| Crystal | Space group | System | Functional | Result |
|---|---|---|---|---|
| Ag₂SiS₃ | Cmc2₁ | - | r²SCAN | mean onsite force constant of the silver atoms 43 N/m; mean onsite force constant of the silicon atoms 275 N/m; mean onsite force constant of the sulfur atoms 155 N/m |
| CaBe2Ge2-type Pt₂SrAs₂ | - | - | r²SCAN | formation enthalpy -0.8 eV per atom |
| YLaO₂Te | I4mm | - | r²SCAN + SOC | Seebeck coefficient along a at zero doping and T = 900 K 760 μV K⁻¹; Seebeck coefficient along c at zero doping and T = 900 K 1055 μV K⁻¹ |
| Y₂O₂CN₂ | P6₃/mmc | temperature: 300 K | r²SCAN | lattice thermal conductivity κ_L 9.0 W/mK; isotope-pure lattice thermal conductivity (LTC) 9.0 W/mK; lattice thermal conductivity including grain-boundary scattering (100 nm grains) 6.8 W/mK; lattice contribution to the thermal diffusivity 4.2 mm²/s; volumetric heat capacity at constant volume 2.15 MJ/(m³ K); heat-capacity-weighted anharmonic linewidth-to-frequency ratio in percent 2.5 |
| strontium zinc fluoride (Sr₄Zn₃F₁₄) | P6̄2m | conduction-band electrons | r²SCAN + SOC | (PF/τ)_max (300 K) 3.1 ×10¹⁰ W/(m K² s); (PF/τ)_max (600 K) 8.6 ×10¹⁰ W/(m K² s); (PF/τ)_max (900 K) 15 ×10¹⁰ W/(m K² s) |
| silver manganese tin selenide (AgMnSnSe₄) | Imma | - | r²SCAN | u_rms(Ag) along a at 298 K 0.155 angstrom; square root of the b-axis mean-square displacement of Ag at 298 K 0.128 angstrom; root-mean-square displacement of silver along the c axis at 298 K 0.142 angstrom; u_rms(Mn) along a at 298 K 0.112 angstrom; square root of the b-axis mean-square displacement of Mn at 298 K 0.118 angstrom; root-mean-square displacement of manganese along the c axis at 298 K 0.110 angstrom |
| orthorhombic perovskite GaYO₃ | - | gallium 2p core state, reference: gallium, in space group 64 | r²SCAN | binding energy below the valence band edge 1114.93 eV; shift in binding energy -1.47 eV; core-level binding energy shift due to initial-state effects -3.53 eV; final-state contribution to the core-level shift 2.06 eV |
| barium niobium nitride (Ba₂NbN₃) | C2/c | temperature: 300 K | r²SCAN | κ_L,a 2.2 W/mK; κ_L along b 1.6 W/mK; lattice thermal conductivity along the c axis 1.7 W/mK |
| K₂NaCoN₆O₁₂ | Fm3̄ | - | r²SCAN+U | rms atomic displacement of potassium per Cartesian direction at 0 K 0.066 angstrom; rms atomic displacement of sodium per Cartesian direction at 0 K 0.080 angstrom; rms atomic displacement of cobalt per Cartesian direction at 0 K 0.039 angstrom; rms atomic displacement of nitrogen per Cartesian direction at 0 K 0.056 angstrom; rms atomic displacement of oxygen per Cartesian direction at 0 K 0.073 angstrom |
| scandium nickel germanide (ScNiGe) | Pnma | - | r²SCAN | ħω_p,a 3.2 eV; ħω_p,b 4.5 eV; ω_p (E ∥ c) 2.8 eV |
| magnesium nickel oxide (MgNiO₂) | P4/mmm | - | r²SCAN+U | vibrational free energy at 50 K 68 meV/atom; vibrational free energy at 100 K 67 meV/atom; vibrational free energy at 200 K 62 meV/atom; vibrational free energy at 298 K 49 meV/atom; vibrational free energy at 600 K -26 meV/atom; vibrational free energy at 1000 K -182 meV/atom |
| cubic YOF | F4̄3m | conduction-band electrons | r²SCAN + SOC | S (900 K, doping 1e+18 cm⁻³) -831 μV K⁻¹; S (900 K, doping 1e+19 cm⁻³) -633 μV K⁻¹; S (900 K, doping 1e+20 cm⁻³) -435 μV K⁻¹; S (900 K, doping 1e+21 cm⁻³) -243 μV K⁻¹ |